Calculated properties

interstitial H near the interface of SiO2 on Si0.75Ge0.25(110) strained to Si, site 9.4 Å into the Si0.75Ge0.25 layer from interface 2, +1 charge state bonded to 1 Ge + 1 Si, -1 charge state bonded to 1 Si by HISS (remark: one site in one model; a metastable level in HSE06; includes a wider rearrangement of the stack; the same calculation in HSE06 missed its lab check) → transition level above valence band of Si0.75Ge0.25 (+1/0) 0.94 eV
Si vacancy with added H near the interface of pseudomorphic Si0.75Ge0.25 on Si(001), in the Si0.75Ge0.25, 3.4 Å away from interface 1 by DFT (r2SCAN) (remark: one site in one model; one charge is only metastable; the same calculation in HSE06 missed its lab check) → transition level above valence band of Si0.75Ge0.25 (+1/0) -0.17 eV, transition level above valence band of Si0.75Ge0.25 (-1/-2) 0.93 eV
regular Hf atom (as a self-trapping site) near the interface of HfO2/SiO2 on Si0.75Ge0.25(001) strained to Si, 0.7 Å into the amorphous SiO2 from interface 2, the first interface of SiO2 with HfO2, at a site bonded to 5 O by HISS (remark: one site in one model; one charge is only metastable; the same calculation in HSE06 missed its lab check) → transition level above valence band of Si0.75Ge0.25 (0/-1) 1.56 eV